Chromium on the silicon site in zinc-blende CSi (3C polytype, charge 0, spin 1, about Td symmetry, nucleus: C with 3 Si at 1.88 Å and 1 Cr at 1.95 Å, 1.95 Å from the atom with the most spin, mean of 4 alike) was studied in HSE06 hybrid DFT, where its smallest-magnitude principal value of the ¹³C hyperfine tensor equals -21.4 MHz, its intermediate-magnitude principal value of the ¹³C hyperfine tensor equals -21.4 MHz, its largest-magnitude principal value of the ¹³C hyperfine tensor equals -25.9 MHz and its core spin-polarisation contribution to the ¹³C Fermi contact term equals 4.92 MHz.